First-principles data

Compound & Symmetry & Method & Result \\
\hline
Ti3GaN & #63 & DFT (r2SCAN) & formation energy -1.18 eV per atom \\
MgBe2P2 & P-3m1 & hybrid DFT (HSE06) & net magnetic moment 0.00 μB per atom \\